{"compound": "hexagonal molybdenum ditelluride", "system": "+0.75% biaxial strain in the (0001) plane", "method": "rev-vdW-DF2", "strain normal to the (0001) plane [%]": -0.384}
{"compound": "Ru-Co-Al compound RuCoAl2", "space_group": "#225", "system": "-0.8% uniaxial strain along [111]", "method": "PET-OMat-S (machine-learned potential)", "energy relative to the unstrained cell [meV/atom]": 0.767, "uniaxial stress, positive in tension [GPa]": -2.452}
{"compound": "Ga6N5P", "space_group": "#8", "system": "+3% biaxial strain in the (001) plane", "method": "GFN1-xTB (tight binding)", "energy relative to the unstrained cell [meV/atom]": 12.03, "mean in-plane stress, positive in tension [GPa]": 4.251}
{"compound": "SnCdSeTe", "space_group": "#160", "method": "rVV10", "density of states within about 0.2 eV of the Fermi level [states/eV per atom]": 0.147, "mean Fermi velocity [10⁵ m/s]": 4.691}